Computed values

PET-MAD-S 1.6+D3(BJ) (machine-learned potential) gives CsSnGaF$_6$ in P1, No. 1 (-2.4% uniaxial strain along [001]) a V/N of 17.4 Å³ per atom. DFT-LDA predicts that 4H hexagonal metallic silver (+2.4% uniaxial strain along [11-20], other dimensions held) has a min. optical phonon freq. at Γ (imag. as negative) of 47.97 1/cm. HSE06 hybrid DFT gives HfTiAu$_2$ in P4mm, No. 99 a V/N of 18.1 Å³ per atom. DFT-LDA predicts that Cu2CdSnSSe3 in Cm has a V/N of 22.4 Å³ per atom. HSE06 hybrid DFT predicts that PdCd$_2$ in P$\bar{3}$m1, No. 164 has a calculated bandgap of 0.00 eV. MACE-MPA-0 (machine-learned potential) gives AgAuSrSnCl$_6$ in R3, No. 146 (remark: doubtful: the cell and its end members may not have kept one structure) a mixing enthalpy with respect to R3 Ag$_2$SrSnCl$_6$ and R3 Au$_2$SrSnCl$_6$ of -2.864 meV atom⁻¹. r2SCAN meta-GGA gives IrPdCuGa in F$\bar{4}$3m, No. 216 (-2% biaxial strain in the (001) plane) a crystal density of 13.45 g/cm^3, an average nearest-neighbor distance of 2.589 Å, a min. Cu–1NN distance of 2.589 Å, a maximum first-shell Cu–neighbour separation r$_{max}$ of 2.589 Å and an out-of-plane strain normal to (001) of 3.144 %. GGA-PBEsol predicts that L10 AuCu in P4/mmm (-2.4% uniaxial strain along [001]) has a min. optical phonon freq. at Γ (imag. as negative) of 151.5 1/cm.